Simulation summary

HSE06 predicts that ZnHg2S3(010) (space group Cmc21) (10.5 Å film) has a surface formation energy of 0.25 J m⁻².

HSE06 gives Ga4GeSb2Te(100) (space group I-42m) (12.1 Å film) a surface formation energy of 0.78 J m⁻².

mBEEF predicts that Ir3Si(101) (space group I4/mcm) (4.4 Å film) (remark: doubtful: it includes the strain energy of another functional's geometry) has a surface formation energy of 2.52 J m⁻².

PET-OMat-S+D3(BJ) (machine-learned potential) predicts that Al4GaN5(100) (space group I-4) (10.4 Å film) has a surface formation energy of 4.33 J m⁻².